First-principles data

compound  symmetry  case  method  remark  result
2H-WSe2  P63/mmc  Re on W's site, 2H polytype, at the measured lattice, charge +1  r2SCAN  such values missed their lab check, which had only other elements  initial-state Se 3d BE shift vs. the perfect crystal (avg. of 6 atoms, 2.5 Å from defect center) 0.62 eV; initial-state W 4f BE shift vs. the perfect crystal (avg. of 6 atoms, 3.3 Å from defect center) 0.46 eV; initial-state Se 3d BE shift vs. the perfect crystal (avg. of 3 atoms, 4.1 Å from defect center) 0.36 eV
gaseous IrCl(NH2)⁻  -  triplet, anion of: amidochloroiridium  ωB97M-V//ωB97X-D3(BJ)  the singlet is spin-contaminated, so the true gap may differ much  electronic energy of the singlet state with respect to the triplet state 0.24 eV
InGaZnO4  P2/m  S on O's site, with its cations ordered, on the O site with 1 Ga + 3 In neighbours at a mean 2.15 Å, net spin 1 μB at charge +5 and 0 μB at charge +4, in a metastable form at charge +4  r2SCAN  it has rearranged away from the named sites; one charge is never the lowest (negative U); an unsure charge correction; one charge would lose its carrier to a band; such barriers missed their lab check, and real ones can be far lower  ΔEb for hole capture, q = +4 (classical, from potential energy curves along the configuration coordinate) 0.69 eV
In2O3 bulk phase  Ia-3  etch reaction 1/2 In2O3(s) + 3 HCl(g) + TMEDA(g) → InCl3(TMEDA)(g) + 1.5 H2O(g) (TMEDA = tetramethylethylenediamine)  rev-vdW-DF2//r2SCAN+rVV10  only r2SCAN+rVV10 has a lab check's verdict; the last uptake includes an O atom's return to its site  overall reaction energy per removed atom -2.10 eV